Simulation summary

## Ir(111) slab with a p(2×2) array of O adatoms in threefold fcc positions (¼ monolayer), surface Ir atom (bonded to 9 Ir, and to C of the adsorbate; 1.2 Å below the adsorbate-free surface's top heavy atom; one of 2 alike) beside reacted dicobalt hexacarbonyl tert-butylacetylene (split into C10H10Co2O4 (on Ir), CO (on Ir and O) and CO2 (with O from the slab, with no bond to the surface)), adsorbed at an areal density of 0.98/nm²
r2SCAN+rVV10 results
remark: other products may be lower
min. Ir-Ir bond distance: 2.66 angstrom
longest Ir-Ir bond distance: 2.77 angstrom
substrate–adsorbate bond distance d(Ir–C): 2.09 angstrom